Computed values

Within HSE06, the V$_5$Mo$_4$Rh (101) surface [P4/mmm, #123] (11.9 Å film) is found to have a work function φ of 3.56 eV.